Computed values

When conduction electrons in YInSe2 (space group R-3m, no. 166) is calculated with r2SCAN + SOC (remark: The undoped crystal's own electrons and holes change the coefficient by 10 μV/K or more up to 10¹⁸ per cm³ at 900 K, and the second set's often at heavier doping and lower temperature too. Those values hang on the gap, and on giving electrons and holes the same relaxation time. r2SCAN usually makes a gap too narrow. HSE06 gives these bands a gap of 1.15 eV), the Seebeck coefficient at room temperature and a carrier concentration of 1e+18 cm⁻³ is -635 μV K⁻¹, the Seebeck coefficient at room temperature and a carrier concentration of 1e+19 cm⁻³ is -437 μV K⁻¹, the Seebeck coefficient at room temperature and a carrier concentration of 1e+20 cm⁻³ is -243 μV K⁻¹ and the Seebeck coefficient at room temperature and a carrier concentration of 1e+21 cm⁻³ is -81 μV K⁻¹.